Computed values

compound	symmetry	theory	result
Zr2MnIr2RuAl2	P-4m2, #115	r²SCAN	density of states within about 0.2 eV of the Fermi level 0.535 states/eV per atom; spin polarisation near the Fermi level -46.53 %; largest spin moment on one atom 3.687 μB
Rb2SrZn2S4	C2/m, #12	SevenNet-0 (machine-learned potential)	bulk modulus 22 GPa